Calculated properties

compound  symmetry  case  theory  remark  E_surf [J m⁻²]
GaAl4As5  Imm2  (100) surface, 8.0 Å film  PET-OMat-S+D3(BJ) (machine-learned potential)  -  0.93
Ta₂Si (101)  I4/mcm  thickness t = 7.8 Å  DFT-PBE  doubtful: it includes the strain energy of another functional's geometry  2.69
GeSi₂N₄ (010)  P2₁/m  thickness t = 7.4 Å  PET-MAD-S 1.6 (machine-learned potential)  -  2.74
Pt2Si3  P63/mmc  (0001) surface, 18.1 Å film  DFT (LDA)  doubtful: it includes the strain energy of another functional's geometry  1.37
W₂CSi (112̄0)  P6̄m2  thickness t = 7.4 Å  PET-MAD-S 1.6 (machine-learned potential)  -  3.10
wurtzite MgTe (101̄0)  -  thickness t = 11.9 Å  DFT-PBE  doubtful: it includes the strain energy of another functional's geometry  0.31
PdCo (100)  C2/m  thickness t = 8.7 Å  DFT-PBE  -  1.54
Cd₂PI (112̄0)  P3m1  thickness t = 4.3 Å  DFT-PBE  doubtful: it includes the strain energy of another functional's geometry  0.22
ZrSiTe (100)  P4/nmm  thickness t = 9.2 Å  PET-MAD-S 1.6 (machine-learned potential)  -  1.50
orthorhombic SnS (110)  Pnma  thickness t = 7.6 Å  PET-OMAD-S (machine-learned potential)  -  0.35
Co2Ni  P-3m1  (0001) surface, 12.0 Å film  DFT (LDA)  doubtful: it includes the strain energy of another functional's geometry  2.96
BiSb (112̄0)  R3m  thickness t = 4.4 Å  PET-MAD-S 1.6 (machine-learned potential)  -  0.26
GaIn₄As₅ (112̄0)  R3m  thickness t = 8.5 Å  DFT (r2SCAN)  doubtful: it includes the strain energy of another functional's geometry  0.55
Ta₃Ge₅Si (001)  C2  thickness t = 20.1 Å  DFT (r2SCAN)  doubtful: it includes the strain energy of another functional's geometry  1.81
B2 RuAl (110)  Pm3̄m  thickness t = 6.3 Å  PET-OMat-S (machine-learned potential)  -  2.11
In5P4As  R3m  (11-20) surface, 4.2 Å film  DFT-PBE  -  0.43